amorphous SiO2 with 4.1 OH per nm², C atom (in C3H9OSi; bonded to 2 H, O and C) of the adsorbed product of the step O-H* + SiHMe(OEt)2 → O-SiHMe(OEt)* + EtOH, coverage 0.69 per nm²; r²SCAN on r²SCAN+rVV10 geometries (remark: one small patch, and a learned potential made the glass; the surface is metastable, as it has a lower form; the product may have lower forms); C Bader charge (ground state): 0.46 e; Bader charge of C with the core hole (hole charge included): -0.59 e; Bader electrons gained by the adsorbate upon core-hole creation (overestimates the charge transfer): 0.07
amorphous Al2O3 surface at a coverage of 7.2 OH per nm², C atom (bonded to 3 H and C; 2.6 Å above the adsorbate-free surface's top heavy atom) of intact adsorbed Zr(NEtMe)4, coverage 0.45 per nm²; r²SCAN on r²SCAN+rVV10 geometries (remark: one small patch, and a learned potential made the glass; the surface is metastable, as it has a lower form; at best metastable, as a reacted form is lower; a bond of the surface opens); C Bader charge (ground state): 0.03 e; Bader charge of C with the core hole (hole charge included): -1.11 e; Bader electrons gained by the adsorbate upon core-hole creation (overestimates the charge transfer): 0.06
clean m-HfO2(-111), C atom (bonded to 3 H and C; one of 6 alike) of intact adsorbed SiH2(NHtBu)2, coverage 0.76 per nm²; r²SCAN on r²SCAN+rVV10 geometries (remark: at best metastable, as a reacted form is lower); C Bader charge (ground state): -0.01 e; Bader charge of C with the core hole (hole charge included): -1.09 e; Bader electrons gained by the adsorbate upon core-hole creation (overestimates the charge transfer): 0.12; range (max − min) of C 1s shifts over like atoms in the initial-state approximation: 0.37 eV
zinc-blende AlAs [F-43m], C on As's site next to interstitial H, charge 0, atom: C with 1 H at 1.13 Å and 3 Al at 2.02 Å, part of the defect; r2SCAN; net Bader charge on C in the ground state: -1.94 e
bare Ir(111) surface, C atom (bonded to H, 2 C and Co, and to Ir of the surface) of intact adsorbed CoCp2, coverage 0.98 per nm²; r²SCAN on r²SCAN+rVV10 geometries (remark: partly dissociated, with a bond stretched by over 18%; may be in another magnetic state); C Bader charge (ground state): -0.18 e; Bader charge of C with the core hole (hole charge included): -1.24 e; Bader electrons gained by the adsorbate upon core-hole creation (overestimates the charge transfer): 0.81
bare β-Si3N4(0001), C atom (bonded to 2 H, C and Al; one of 2 alike) of intact adsorbed AlEt3, coverage 0.67 per nm²; r²SCAN on r²SCAN+rVV10 geometries (remark: the surface is metastable, as it has a lower form; at best metastable, as a reacted form is lower); C Bader charge (ground state): -0.64 e; Bader charge of C with the core hole (hole charge included): -1.33 e; Bader electrons gained by the adsorbate upon core-hole creation (overestimates the charge transfer): 0.17; range (max − min) of C 1s shifts over like atoms in the initial-state approximation: 0.34 eV
β-gallium oxide [C2/m], C–Li defect pair (C_O–Li_i), charge -1, on the O site with 4 Ga at 1.87 to 2.07 Å, atom: C with 4 Ga at 1.89 to 1.98 Å and 1 Li at 2.21 Å, part of the defect; r2SCAN; net Bader charge on C in the ground state: -1.58 e
hydroxylated anatase TiO2(001) at a terminal OH coverage of 4.7 nm⁻², C atom (in C7H20NSi, which has no bond to the surface; bonded to 3 H and C; 4.3 Å above the adsorbate-free surface's top heavy atom) of reacted SiMe3(NEt2) (turned into C7H20NSi (with H from the slab, with no bond to the surface)), coverage 0.78 per nm²; r²SCAN on r²SCAN+rVV10 geometries (remark: the real surface's full reconstruction is left out; other products may be lower); C Bader charge (ground state): 0.07 e; Bader charge of C with the core hole (hole charge included): -1.13 e; Bader electrons gained by the adsorbate upon core-hole creation (overestimates the charge transfer): 0.06
bare cubic TaN(100), distorted, C atom (bonded to 3 H and N; one of 4 alike) of intact adsorbed Zr(NEtMe)4, coverage 0.65 per nm²; r²SCAN on r²SCAN+rVV10 geometries (remark: the thin slab distorts; the surface is metastable, as it has a lower form); C Bader charge (ground state): 0.33 e; range (max − min) of C 1s shifts over like atoms in the initial-state approximation: 0.47 eV
Si(110), with one H on each top Si atom, C atom (in C5H3F6O2; bonded to 2 C and O) of reacted hexafluoroacetylacetone (enol) (turned into C5H3F6O2 (with H from the slab, on Si)), coverage 0.80 per nm²; r²SCAN on r²SCAN+rVV10 geometries (remark: other products may be lower; less sure, as electrons probably drifted into a level that the hole pulls down); Bader charge of C with the core hole (hole charge included): -0.53 e; Bader electrons gained by the adsorbate upon core-hole creation (overestimates the charge transfer): 0.13
bare AlN(10-10), C atom (in C2H6N; bonded to 3 H and N; C-N 1.45 Å) of reacted HfCp(NMe2)3 (split into C9H17HfN2 (on Al and N) and C2H6N (on Al)), coverage 0.59 per nm²; r²SCAN on r²SCAN+rVV10 geometries (remark: other products may be lower); C Bader charge (ground state): 0.37 e; Bader charge of C with the core hole (hole charge included): -0.77 e; Bader electrons gained by the adsorbate upon core-hole creation (overestimates the charge transfer): 0.15
fluorinated ZnO(10-10) surface of wurtzite, 11.9 F per nm², C atom (bonded to O and 2 C; one of 2 alike) of intact adsorbed acetylacetone (enol), coverage 0.75 per nm²; r²SCAN on r²SCAN+rVV10 geometries (remark: the surface is metastable, as it has a lower form; at best metastable, as a reacted form is lower; a bond of the surface opens); C Bader charge (ground state): 0.74 e; range (max − min) of C 1s shifts over like atoms in the initial-state approximation: 0.06 eV
bare Pt(111) surface, C atom (in CH3Ga; bonded to 3 H and Ga) of reacted GaMe3 (split into CH3Ga (on Pt) and 2 × CH3 (on Pt)), coverage 0.94 per nm²; r²SCAN on r²SCAN+rVV10 geometries (remark: other products may be lower); C Bader charge (ground state): -0.43 e; Bader charge of C with the core hole (hole charge included): -1.20 e; Bader electrons gained by the adsorbate upon core-hole creation (overestimates the charge transfer): 0.76
4H-silicon carbide [P63mc], Cl–Ga defect pair (Cl_C–Ga_Si), 4H polytype, charge +2, on the C site with 4 Si at 1.89 Å and the Si site with 4 C at 1.89 to 1.90 Å; r2SCAN; average Bader charge of 3 C atoms 2.4 Å from the defect center: -2.50 e; average Bader charge of 2 Si atoms 2.8 Å from the defect center: 2.75 e; Q_Si (Bader, single atom at r = 2.9 Å from the defect centre): 2.76 e; average Bader charge of 5 C atoms 3.3 Å from the defect center: -2.76 e; average Bader charge of 2 Si atoms 3.6 Å from the defect center: 2.79 e; average Bader charge of 2 Si atoms 3.8 Å from the defect center: 2.77 e
bare GaAs(110), C atom (bonded to F and 2 C; one of 2 alike) of intact adsorbed hexafluorobutadiene, coverage 0.74 per nm²; r²SCAN on r²SCAN+rVV10 geometries (remark: less sure, as electrons probably drifted into a level that the hole pulls down); Bader charge of C with the core hole (hole charge included): -0.51 e; Bader electrons gained by the adsorbate upon core-hole creation (overestimates the charge transfer): 0.38
WN [Pm-3m], interstitial C, most stable site, C next to 6 W; r2SCAN; QTAIM atomic charge q(C): -1.51 e; V_Bader(C): 9.3 Å^3